compound  symmetry  method  Hubbard-I f-to-conduction-band excitation energy [eV]
NdMo6Se8  R-3  DFT (PBEsol)  6.1
GdPdBi  F-43m  DFT (PBEsol)  8.6
orthorhombic SmAlO3  -  DFT (PBEsol)  7.6
KTmS2  R-3m  DFT (PBEsol)  5.9
NdHBr2  P63/mmc  DFT (PBEsol)  6.7